Computed values

compound, space group, system, functional, remark, result
α-quartz SiO2, "P3221, trigonal", "gold substituting for silicon, M_tot = 0 μ_B at q = -1, M_tot = 1 μ_B at q = -2", DFT (r2SCAN), "a lower electronic state was found; one vibration describes it poorly; such barriers missed their lab check, and real ones can be far lower", "classical barrier for electron capture at charge state -1 (configuration-coordinate diagram) 0.19 eV; Marcus electron-capture barrier, q = -1 0.01 eV; E_b (Marcus), hole capture, q = -2 1.18 eV"
beta-Ga2O3, "C2/m, monoclinic", "vacancy–hydrogen defect pair (V_O–H_i), on O bonded to 4 Ga at 2.01 Å on average, magnetization 0 μB per cell at charge +3 and 1 μB per cell at charge +2, not the lowest-energy form at charge +2", DFT (r2SCAN), "one charge is never the lowest (negative U); the pair isn't bound at some charges; the host also self-traps holes; such barriers missed their lab check, and real ones can be far lower", "classical barrier to hole trapping by the defect in charge state +2, from configuration-coordinate curves 1.46 eV"
m-HfO2, -, "phosphorus substituting for hafnium, M_tot = 1 μ_B at q = 0, M_tot = 0 μ_B at q = -1", HISS, "one charge is never the lowest (negative U); the host also self-traps holes; such barriers missed their lab check, and real ones can be far lower", "classical barrier to hole trapping by the defect in charge state -1, from configuration-coordinate curves 0.88 eV; E_b (Marcus), hole capture, q = -1 0.58 eV"
ZnGaInO4, "P2/m, monoclinic", "zinc-on-gallium antisite defect, ordered cation arrangement, net magnetization 1 μB (q = 0), 0 μB (q = -1)", DFT (r2SCAN), "such barriers missed their lab check, and real ones can be far lower", classical barrier for electron capture at charge state 0 (configuration-coordinate diagram) 0.59 eV
β-Si3N4, P63/m, "P on N's site, on the N site with 3 Si neighbours at a mean 1.74 Å, net spin 1 μB at charge -1 and 0 μB at charge -2, in a metastable form at charge -2", DD-r2SCAN, "one charge is never the lowest (negative U); such barriers missed their lab check, and real ones can be far lower", "classical barrier for electron capture at charge state -1 (configuration-coordinate diagram) 0.05 eV; Marcus electron-capture barrier, q = -1 0.06 eV; E_b (Marcus), hole capture, q = -2 2.45 eV"
wurtzite GaN, "P63mc, hexagonal", "iridium substituting for gallium, M_tot = 0 μ_B at q = +2, M_tot = 1 μ_B at q = +1", HISS, "from an extrapolated curve; such barriers missed their lab check, and real ones can be far lower", classical barrier for electron capture at charge state +2 (configuration-coordinate diagram) 1.09 eV
diamond cubic Si, -, "substitutional nickel impurity, M_tot = 0 μ_B at q = 0, M_tot = 1 μ_B at q = -1", hybrid DFT (HSE06), "the spin is unsure; the carrier changes its orbital on the way; from an extrapolated curve; such barriers missed their lab check, and real ones can be far lower", classical barrier for electron capture at charge state 0 (configuration-coordinate diagram) 0.22 eV
4H-SiC, P63mc, "F on C's site, on the quasi-cubic site of C, net spin 1 μB at charge 0 and 0 μB at charge -1, in a metastable form at charge -1", hybrid DFT (HSE06), "such barriers missed their lab check, and real ones can be far lower", "classical barrier for electron capture at charge state 0 (configuration-coordinate diagram) 0.10 eV; Marcus electron-capture barrier, q = 0 0.10 eV"